Computed values

## Hg2CdTe2Se in Cmc21
DFT-r2SCAN results
calculated E_g: 0.00 eV

## triclinic Sc6TmLa17O36 in P1, no. 1, (10-2)-oriented surface
DFT-r2SCAN results
surface formation energy: 1.14 J m⁻²

## trigonal Al35As36P in P-3m1, no. 164
DFT-r2SCAN results
K_0: 93 GPa

## monoclinic Rb2SiS3 in C2/m, no. 12
r²SCAN, averaged at 300 K, over all directions results
average hole effective mass: 6.42 m_0

## tetragonal ZnMgSi2P4 in I-4, no. 82
r²SCAN+rVV10 results
crystallographic density D_x: 2.83 g/cm³
formation energy ΔE_cp relative to the most competing phases: 17 meV atom⁻¹
cohesive energy: 3.85 eV/atom

## hexagonal ZnKP in P6_3/mmc, no. 194
DD-r²SCANH with spin-orbit coupling results
calculated E_g: 2.01 eV

## rhombohedral Mg6YLa in R-3m, no. 166, (01-18)-oriented surface
DFT-r2SCAN results
remark: on (01−18), with the saddle 0.18 eV below the gas
energy barrier for dissociating gaseous H2 on the surface (r²SCAN): 0 eV

## orthorhombic silver(II) fluoride (AgF2) in Pbcn, no. 60, (110)-oriented surface
the study of adsorption in HSE06+D4 (starting from r²SCAN+rVV10's structures) results
adsorption energy E_ads of CO calculated using HSE06 with the D4 dispersion correction: -0.20 eV